First-principles data

compound & case & theory & remark & ΔE(free molecule + empty glass → pre-reaction complex) [eV] \\
\hline
a-SiC:H with 42 at.% H (modeled as Si$_{40}$C$_{44}$H$_{60}$) & reaction Si-H + HBr → Si-Br + H2 of one molecule with one Si-H bond, at one 1.49 Å bond picked for a low product, with the attacked Si bonded to 1 H and 3 C, and the leaving H to 1 Si & r²SCAN on r²SCAN+rVV10 geometries & not checked against measurements; the glass is a bond-switching model & 0.59 \\